Calculated properties

We ran r2SCAN+rVV10 on rescaled rev-vdW-DF2 geometries on Sc substituted for one Ta atom 0.6 Å beneath the N-terminated (10-11) surface of ε-TaN (remark: the same calculation in rev-vdW-DF2 missed its lab check on pure metals) and found that its Sc_Ta defect formation energy with chemical potentials from solid Sc and solid Ta is -1.98 eV and its segregation energy relative to the equivalent site 3.7 Å below the surface (negative if this site is favored) is -0.71 eV.
We ran rev-vdW-DF2//r2SCAN+rVV10 on the reaction HCl(g) → HCl(surface, split or whole) on HCl-adsorbed β-Ga<sub>2</sub>O<sub>3</sub>(010) (rearranged, initially clean, 10.2 molecules/nm²) (1.37 nm² cell) (remark: not checked against measurements; a rebuilt layer, which a real surface needn't reach) and found that its ΔE<sub>r</sub> averaged over coverage from 0 to this value is -1.42 eV and its incremental reaction energy, averaged from 7.3 per nm² up to this coverage is -0.72 eV.
When amorphous indium tin zinc oxide (In:Sn:Zn = 4:1:1 in atomic ratio) with interstitial hydrogen (mean over sites) is calculated with HISS (remark: a learned potential made the glass; not checked against measurements; in r2SCAN it would probably ionise first at some sites; a larger cell would probably lower r2SCAN's barrier at some sites), the lowest elementary-step migration energy of metal-bound H to another metal, charge -1 is 0.84 eV.
When the band of the antisymmetric Si-O stretch of O bonded to Ga and Si (mixed with the Ga-O stretch of O bonded to Ga and Si; one mode per cell) at the reacting site after the step O-H* + O-SiH2(NEt2)* → (O)2SiH2* + HNEt2 (earlier: SiH2(NEt2)2 binds at O-H and loses NEt2 as HNEt2) on amorphous InGaZnO4 with 6.9 OH per nm² (1.2 nm² cell) is calculated with r2SCAN+rVV10 (remark: such values missed their lab check in r2SCAN+rVV10; one small patch, and a learned potential made the glass; the product may have lower forms), the ω<sub>harm</sub> is 979 1/cm and the harmonic freq. (deuterated, H → D) is 968 1/cm.
When the reaction (CH3)2NNH2* → N(CH3)2* + NH2* on Ru(0001) precovered with 9.8 CO per nm² (1.02 nm² cell) is calculated with rev-vdW-DF2 (remark: this method missed its lab check on clean surfaces' barriers; the layer rearranges into a higher form than its reference, and a lower one may exist), the energy barrier for the surface reaction from the adsorbed initial state is 1.09 eV and the E<sub>TS</sub>(covered) − E<sub>TS</sub>(clean), both relative to the gas phase is 1.02 eV.
We ran optB88-vdW//rev-vdW-DF2 on the reaction Co(Me-amd)2* → Co(Me-amd)* + Me-amd* on Co/Si-terminated CoSi2(110) (Me-amd: N,N'-dimethylacetamidinate) (remark: the same calculation in rev-vdW-DF2 missed its lab check; DFT didn't follow the whole path) and found that its energy barrier for the surface reaction from the adsorbed initial state is 0.57 eV and its transition-state energy relative to the gas-phase reactant is -2.93 eV.
We ran HSE06 ΔSCF on r2SCAN geometries on an In atom (neighbours O at 2.10, 2.11, 2.14, 2.16 and 2.25 Å; nearest metal In at 3.23 Å; 2.61 Å from the defect) at interstitial H (charge +1; as a hydroxyl; nearest metals In at 2.6 Å, In at 2.7 Å, In at 2.7 Å, In at 2.9 Å and In at 2.9 Å) in In<sub>2</sub>O<sub>3</sub> with an amorphous structure (remark: not checked against measurements; a learned potential made the glass; without the cell's charged background, about 0.2 eV higher per unit of positive charge) and found that its indium 3d core-level binding energy minus its mean value in the film without defects is 0.30 eV.
We ran LAK ΔSCF on r2SCAN geometries on a Mo atom (bonded to 1 N at 1.90 Å and 10 Mo at 2.59 to 3.36 Å; bonded to the added N; in the electrode's outer plane) at N on O's site (1.7 Å into the monoclinic HfO2(010) from the electrode's outer plane) in a stack of monoclinic HfO2(010) between Mo(110) electrodes with 5.6 more O per nm² (remark: atoms' shifts narrowly missed their lab check; one small model of the interface) and found that its XPS binding-energy shift of Mo 3d from the same atom's defect-free value is 0.13 eV.
When an O atom (bonded to 2 In and 1 Zn at 1.93 to 2.14 Å) in amorphous In-Zn oxide (In:Zn = 2:1) (defect-free, quenched sample 4) is calculated with DFT (r2SCAN) (remark: such values missed their lab check; a learned potential made the glass), the ¹⁷O quadrupole coupling C_Q (eQV_zz/h) is 5.75 MHz and the η<sub>Q</sub> is 0.45.
We ran rev-vdW-DF2 on the reaction W(C2H4)Cl5* → WCl5* + C2H4* on W(110) (remark: this method puts whole depositions too far uphill) and found that its reaction energy relative to isolated adsorbed species, without coadsorbate interactions is -3.64 eV.
We ran rev-vdW-DF2//r2SCAN+rVV10 on the reaction O-Si(OEt)3* → O-SiH(OEt)2* + MeCH=O (β-hydride elimination; following O-H* + Si(OEt)4 → O-Si(OEt)3* + EtOH; the grafted Si is bonded to one O of the surface) on α-cristobalite SiO<sub>2</sub>(101) surface with a single-silanol density of 4.9 nm⁻² (1.63 nm² cell) (remark: not checked against measurements) and found that its energy of reaction to the separated products is 2.10 eV, its ΔE<sub>rxn</sub> (adsorbed products, before desorption) is 1.76 eV and its energy required to desorb the gaseous product is 0.34 eV.
When the etch step Br2(g) → Br (on 1 O) + Br (on 1 Ti) (Br2 breaking its Br-Br bond) on bare tetragonal SrTiO3(001), TiO2-ended (1.21 nm² cell) is calculated with HSE06-D3(BJ)//r2SCAN+rVV10 (remark: not checked against measurements; a lower path may exist), the intrinsic activation energy (relative to the adsorbed reactant) is 0.29 eV, the E<sub>TS</sub> relative to the separated reactants is -0.53 eV and the reverse reaction barrier is 0.47 eV.
When N replacing O, plus added H, near the interface of an amorphous Al<sub>2</sub>O<sub>3</sub> layer on amorphous InGaZn<sub>4</sub>O<sub>7</sub> (0.3 Å into the amorphous Al2O3 from interface 1) is calculated with DFT (r2SCAN) (remark: one site in one model; one charge is only metastable; the glass itself may hold the carrier; the same calculation in HSE06 missed its lab check), the E<sub>t</sub> − E<sub>v</sub> (+2/+1), a-InGaZn<sub>4</sub>O<sub>7</sub> is -0.17 eV.
When Pd_i in amorphous WN (relaxed from the largest voids, mean over sites) is calculated with DFT (r2SCAN) (remark: not checked against measurements; a learned potential made the glass; an estimate, as the glass settled further at some sites; the glass settled further at some sites), the solution energy relative to bulk Pd is 0.96 eV.
When the reaction Ni(CO)<sub>4</sub>* → Ni(CO)<sub>3</sub>* + CO* on Ni/Si-terminated NiSi(111) precovered with 4.3 I per nm² (1.16 nm² cell) is calculated with rev-vdW-DF2 (remark: this method missed its lab check on clean surfaces' barriers), the energy barrier for the surface reaction from the adsorbed initial state is 0.50 eV and the transition-state energy relative to the gas-phase reactant is 0.13 eV.
We ran optB88-vdW//rev-vdW-DF2 on the reaction Al(N(CH3)2)* → Al* + N(CH3)2* on Al/Cu-terminated η2-CuAl(001) (axes b < c < a) (remark: the same calculation in rev-vdW-DF2 missed its lab check) and found that its energy barrier for the surface reaction from the adsorbed initial state is 0.87 eV.
We ran CCSD(T)//ωB97X-D3(BJ) on the gas-phase ion-pair formation e⁻ + TeCl(OtBu) → Te(OtBu)⁺ + Cl⁻ + e⁻ (remark: not checked against measurements) and found that its reaction threshold energy from thermochemistry at 0 K is 7.13 eV.
We ran PBEsol (partly with r2SCAN force constants) + T-matrix and Boltzmann transport on W on C's site in C [Fd-3m] (charge -1, 1 unpaired electron, no free-carrier scattering, 1e20 defects/cm³) (remark: the same calculation in r2SCAN missed its lab check on dopants that give free carriers; leaves out scattering by the defect's spin or reorientation; rough, as its electronic state depends on the k-points; rough, as its distortion may be an artifact of one k-point; the force constants are rough; sensitive to a small gap between the defect's levels) and found that its lattice thermal conductivity (T = 300 K, boundary mean free path Λ<sub>b</sub> = 20 nm) is 60.2 W/(m·K), its lattice thermal conductivity (T = 300 K, boundary mean free path Λ<sub>b</sub> = 100 nm) is 148 W/(m·K) and its lattice thermal conductivity (T = 300 K, boundary mean free path Λ<sub>b</sub> = 1000 nm) is 246 W/(m·K).
When Ia-3 In<sub>2</sub>O<sub>3</sub> with 4.8×10²⁰ Nb atoms/cm³ occupying 1.56% of the In positions (periodic array of neutral dopants, site beside 6 O, at the undoped r2SCAN lattice, site symmetry 2, no spin-orbit coupling) is calculated with DFT (r2SCAN) (remark: not checked against measurements), the rigid-band Fermi level above the CBM of the pristine host at the same electron density is 1.207 eV and the D(E<sub>F</sub>) for rigid bands of the pure host at matched electron density is 1.6e+21 per eV per cm³.
When the reaction H2O → OH* + H* (dissociative adsorption) on bare Cu(110) surface (1.08 nm² cell) is calculated with transition-state theory on rev-vdW-DF2//r2SCAN+rVV10 (remark: r2SCAN+rVV10 missed its lab check on barriers), the log10 of the rate constant in s⁻¹ from the adsorbed state at 300 °C is 7.2 and the log10 of the rate constant in s⁻¹ from the adsorbed state at 400 °C is 7.9.
We ran RPBE on r2SCAN+rVV10 geometries on a wurtzite AlN(0001) thin-film capacitor with its top and bottom Ag(001) electrodes shorted together (8 cation planes thick, fcc Ag strained to fit the film, abrupt single-domain model) (remark: not checked against measurements; the electrode is strained by up to 7.0%; an electrode reconstructed) and found that its out-of-plane electric field in the film (negative when opposite to the polarization) is -8.0 MV/cm.
When the reaction H(g) → H(surface) on bare rutile SnO<sub>2</sub>(110) after adsorption of 6.2 H per nm² (1.29 nm² cell) is calculated with RPBE//r2SCAN+rVV10 (remark: not checked against measurements; a rebuilt layer, which a real surface needn't reach; electrons probably enter the slab's conduction band, so it's sensitive to the cell and method; sensitive to the slab's thickness), the ΔE<sub>r</sub> averaged over coverage from 0 to this value is -3.03 eV.
We ran DFT (r2SCAN) on Os migration by the vacancy mechanism in TiSi2 [Fddd] (on Ti's site, paired with a vacancy of Ti, axes a < b < c) and found that its osmium Bader net charge in the minimum-energy state is -1.15 e, its m_Os, lowest-energy state is 0 Bohr magnetons, its defect relaxation volume in the ground state is -9.9 Å^3, its shortest Os-Si distance in the lowest-energy state is 2.51 Å and its shortest Os-Ti distance in the lowest-energy state is 3.18 Å.
When an In atom (bonded to 5 O; to 6 O without the defect; 3.30 Å from the defect) at interstitial H (charge -1; as H on metal; nearest metals In at 1.9 Å, In at 2.0 Å, Ga at 2.7 Å, In at 3.1 Å and Zn at 3.2 Å) in amorphous oxide with a metal composition of In:Ga:Zn = 2:3:1 is calculated with LAK on r2SCAN geometries (remark: such values missed their lab check, which had only other elements; a learned potential made the glass; usually not the lowest form at this charge; includes a lasting rearrangement of the glass), the ¹¹⁵In quadrupolar coupling constant C_Q is -195 MHz.